crystal; space group; system; functional; result
Al4C2SeS; I-4, tetragonal; chromium on the aluminum site; the study of a defect (r2SCAN, against HSE06's band edges); defect's formation energy in mid-gap, under the growth that favours it 1.37 eV
InGa2AlO6; C2/c, monoclinic; interstitial cobalt; the study of a defect (r2SCAN, against HSE06's band edges); "defect's formation energy in mid-gap, under the growth that favours it 1.33 eV; interstitial's formation energy in mid-gap, from its element 1.33 eV"
Sc3IrO6; R-3, rhombohedral; interstitial platinum; the study of a defect (r2SCAN, against HSE06's band edges); "defect's formation energy in mid-gap, under the growth that favours it 4.90 eV; interstitial's formation energy in mid-gap, from its element 4.90 eV; defect's formation energy in mid-gap on its cheapest site, under the growth that favours it 4.90 eV"
CuAu-ordered InGaP2; P-4m2, tetragonal; vanadium on the indium site; the study of a defect (r2SCAN, against HSE06's band edges); defect's formation energy in mid-gap, under the growth that favours it 1.35 eV
HgCdTeS; R3m, rhombohedral; interstitial nitrogen; the study of a defect (r2SCAN+rVV10, against HSE06's band edges); "defect's formation energy in mid-gap, under the growth that favours it 3.87 eV; interstitial's formation energy in mid-gap, from its element 2.84 eV"
HfTi3O8; P2/c, monoclinic; chromium on the titanium site; the study of a defect (r2SCAN, against HSE06's band edges); "defect's formation energy in mid-gap, under the growth that favours it 0.34 eV; defect's formation energy in mid-gap on its cheapest site, under the growth that favours it 0.25 eV"
MgZnSn2As4; I-4, tetragonal; titanium on the tin site; the study of a defect (r2SCAN+rVV10, against HSE06's band edges); "defect's formation energy in mid-gap, under the growth that favours it 1.33 eV; defect's formation energy in mid-gap on its cheapest site, under the growth that favours it 1.33 eV"
MgZn2Se3; Cc, monoclinic; indium on the zinc site; the study of a defect (r2SCAN, against HSE06's band edges, with one trapped carrier's self-interaction removed); defect's formation energy in mid-gap, under the growth that favours it -0.01 eV